{"formula": "Si", "sg": "Fd3̄m", "case": "cleavage along a (111) plane doped with As at Si sites, arsenic sheet concentration 3.9/nm², equivalent to 1 in every 2 primitive planar cells, neutral supercell, split at an interlayer distance of 2.36 Å", "xc": "r2SCAN+rVV10 on r2SCAN geometries", "remark": "not checked against measurements; may depend on the slab's thickness; less certain, as the guest may lift the face's reconstruction", "change in relaxed work of separation per As atom (bulk-to-surface segregation energy, negative if embrittling) [eV]": -1.80, "relative change in relaxed W_sep vs. the pure crystal [%]": -34.0, "relaxed W_sep (total for the two surfaces) [J/m2]": 2.18}